Simulation summary

crystal & system & functional & remark & result \\
\hline
NiSi(010) (clean surface, Pnma indexing, b = shortest axis) & Hf atom (in HfI2; bonded to 2 I, and to 3 Si and 3 Ni of the surface) of reacted HfI4 (split into HfI2 (on Ni and Si), I (on Ni) and I (on Si)), coverage 0.89 per nm² & r²SCAN+rVV10 & the thin slab distorts; the surface is metastable, as it has a lower form; other products may be lower & z coordinate relative to the highest non-hydrogen atom of the slab without adsorbate 1.2 Å \\
surface reaction HCHO_ads → CH2_ads + O_ads on Ir(111) with 7.8 × 10¹⁴ cm⁻² of preadsorbed Cl & 1.03 nm² cell & RPBE//rev-vdW-DF2 & the barrier may be too high, as the path starts above the reactants' lowest state; the search may have missed a lower arrangement of the layer; a lower path, on which other bonds change too, may exist & ETS − E(gas-phase reactant) 3.08 eV; ETS(covered) − ETS(clean), both relative to the gas phase 2.36 eV \\